First-principles data

Formula  System  Functional  Remark  Bader charge on C in the ground state [e]  Initial-state ΔBE(C 1s) range across like atoms (max − min) [eV]
dried a-SiO₂ slab with a free OH coverage of 1.4 nm⁻² and strained Si exposed at the surface  C atom (bonded to H and 2 C; one of 5 alike) of intact adsorbed benzaldehyde, at a coverage of 0.69/nm²  r2SCAN on r2SCAN+rVV10 geometries  one small patch, and a learned potential made the glass; the surface is metastable, as it has a lower form; at best metastable, as a reacted form is lower  -0.01  0.31